First-principles data

TiTaO4 (space group I4_1md), gap: HSE06, wavelength: 589, thickness: 500 / r²SCAN+U with independent particles and HSE06's gap, where absorption reaches 1 per μm (remark: 0.36 eV above the gap) / photon energy at which absorption reaches 1 per μm 2.44 eV
CaAl2Se2S2 (space group Cccm), gap: HSE06, wavelength: 589, thickness: 500 / r²SCAN with independent particles and HSE06's gap, where absorption reaches 1 per μm (remark: by direct transitions alone, 0.38 eV above the indirect gap) / photon energy at which absorption reaches 1 per μm 4.69 eV
Hf15SiO32 (space group P1), gap: HSE06, wavelength: 589, thickness: 500 / r²SCAN with independent particles and HSE06's gap, where absorption reaches 1 per μm / photon energy at which absorption reaches 1 per μm 5.97 eV
MgV2O5 (space group Cmcm), gap: own, wavelength: 589, thickness: 500 / r²SCAN+U with independent particles and r²SCAN+U's gap, where absorption reaches 1 per μm (remark: by direct transitions alone, 0.17 eV above the indirect gap) / photon energy at which absorption reaches 1 per μm 2.42 eV
MgGaF5 (space group C222_1), gap: G0W0, wavelength: 157, thickness: 500 / r²SCAN with independent particles and G0W0's gap, where absorption reaches 1 per μm (remark: by direct transitions alone, 0.12 eV above the indirect gap) / photon energy at which absorption reaches 1 per μm 11.17 eV
HfV2O6 (space group Pbcn), gap: HSE06, wavelength: 589, thickness: 500 / r²SCAN+U with independent particles and HSE06's gap, where absorption reaches 1 per μm (remark: by direct transitions alone, 0.21 eV above the indirect gap) / photon energy at which absorption reaches 1 per μm 2.32 eV